the first intermediate in the aqueous cleavage of the Ge-Ge bond of Ge(OH)3-GeH3 (a cluster model of germanium) by F⁻ with NH4⁺, 3 further explicit waters, etchant at 1 mol/L, its parts already together, associative path; at this point: adduct | ωB97M-V/SMD//B3LYP-D4 | Ge-Ge Wiberg bond order (bond to the leaving group): 0.90 | q_IAO(central Ge): 1.36 e | partial charge on the leaving germanium from intrinsic atomic orbital analysis: 0.25 e | Wiberg bond order (WBO) of the new germanium–fluorine bond: 0.36